KGeP (P3m1) was studied in GGA-PBEsol, where its electron effective mass equals 0.26 m0. ZrMgTeO6 (P312, #149) ((11-20) biaxial strain, ε = +3%) was studied in HSE06, where its calculated minimum direct band gap equals 4.407 eV, its E_strained − E_unstrained equals 9.417 meV per atom and its direction-averaged in-plane stress σip (positive for tension) equals 2.664 GPa. Hf3Te (Pm-3n, #223) was studied in HSE06, where its electronic density of states near the Fermi level (within about 0.2 eV) equals 0.870 states/eV per atom. Pt3Ba2 (R-3m, #166) was studied in BEEF-vdW, where its formation enthalpy equals -0.80 eV/atom.